{"compound": "the reaction Si2H6* → SiH3SiH2* + H* on Si-terminated tetragonal WSi2(112) precovered with 12.9 O per nm²", "system": "1.24 nm² cell", "method": "RPBE//rev-vdW-DF2", "remark": "the surface itself rearranges; may include a further rebuilding of the surface", "reverse activation barrier from the separately adsorbed products [eV]": 1.41, "energy of the transition state relative to the gas-phase reactant [eV]": 1.55}
{"compound": "Si2H6* → 2 SiH3* on Si-terminated NbSi2(10-12) with 7.8 CH3O/nm² preadsorbed", "system": "slab area 1.53 × 10⁻¹⁴ cm² per cell", "method": "optB88-vdW//rev-vdW-DF2", "remark": "the same calculation in rev-vdW-DF2 missed its lab check on clean surfaces' barriers; the surface itself rearranges; the layer rearranges into a higher form than its reference, and a lower one may exist; the barrier may be too low, as DFT didn't follow the whole path", "reverse activation barrier from the separately adsorbed products [eV]": 2.21}